Calculated properties

Formula & Symmetry & System & Method & Remark & DOS near EF (about ±0.4 eV) [states/eV per atom] \\
\hline
Ir₂Cu₃Al₃ & P3m1, trigonal & - & PBEsol & - & 0.371 \\
Ba₃Hf₂VO₉ & P3̄m1, trigonal & - & r²SCAN & doubtful & 0.109 \\
ZrIBr₂ & Cmcm, orthorhombic & - & r2SCAN+rVV10 & doubtful: the cell's symmetry or starting geometry may have kept it from a lower structure & 0.560 \\
Zr₂TiSn & P4/mmm, tetragonal & Ta_Zr, 1 in 16 & r²SCAN & - & 1.162 \\